Calculated properties

## SnLa₂BaO₆ (R3)
MACE-MPA-0 (machine-learned potential) results
volume: 17.5 Å³/atom

## SrAg₄As₂ (R3̄m)
PET-OMat-S (machine-learned potential) results
lowest optical phonon at the zone centre (negative if imaginary): 44.90 cm⁻¹

## PtSnHfSe₆ (R3), (0001) plane strained biaxially by -2.4%
r2SCAN+D3(BJ) results
energy relative to the unstrained cell: 11.25 meV/atom
mean in-plane stress, positive in tension: -3.089 GPa

## SbRh₃ (Pm3̄m)
rVV10 results
volume: 16.0 Å³/atom

## ZrVIr (Imma)
PBEsol results
formation energy: -0.68 eV/atom

## Os₂SrO₆ (P3̄1m)
SOGGA11 results
elastic constant C44: 20.32 GPa
highest zone-centre vibration of the computed cell: 633.3 cm⁻¹
Poisson's ratio (Hill average): 0.327
longitudinal speed of sound in a polycrystal: 4.247 km/s
transverse speed of sound in a polycrystal: 2.151 km/s
elastic Debye temperature: 290.4 K

## Au₂TiCaGe (I4̄m2)
PBEsol results
elastic constant C33: 132.5 GPa
elastic constant C44: 34.48 GPa
Drude plasma energy (mean over directions): 2.825 eV
Drude plasma energy (in the basal plane): 2.947 eV
Drude plasma energy (along c): 2.561 eV
resistivity times mean free path, ρλ (mean over directions): 23.44 10⁻¹⁶ Ω m²

## W3RuN4 (P3m1)
HSE06 results
calculated band gap: 0.00 eV

## CdAuNi₂ (P4/mmm), -1% uniaxial strain parallel to [100]
BEEF-vdW results
lowest optical phonon at the zone centre (negative if imaginary): 78.89 cm⁻¹

## CoMnTe (F4̄3m), +3% uniaxial strain parallel to [111]
TPSS results
calculated band gap: 0.00 eV

## Ta5Fe (P4/mmm), +2.4% biaxial strain in the (100) plane, other dimensions held
mBEEF results
net magnetic moment: 0.10 μB/atom

## HgK₂Rb₂P₂ (R3̄m)
PET-MAD-S 1.6+D3(BJ) (machine-learned potential) results
volume: 36.8 Å³/atom

## ZrYB₄ (P6/mmm), superlattice period 2 + 2
PBEsol results
resistivity from phonons at 300 K (in the basal plane): 12.17 μΩ cm
resistivity from phonons at 300 K (along c): 22.79 μΩ cm
electron-phonon coupling constant λ: 0.318
electrons' mean free path at 300 K: 13.22 nm

## Al4NAs2Sb (I-4)
r2SCAN results
formation energy: -0.56 eV/atom

## SnHgNa₂Se₂S₂ (C2)
SevenNet-0 (machine-learned potential) results
volume: 29.9 Å³/atom

## PtRuTiHfSb₂ (Cc), +2.4% uniaxial strain parallel to [010]
r2SCAN results
remark: doubtful
mean electronic relative permittivity: 16.94
long-wavelength refractive index (mean over directions): 4.116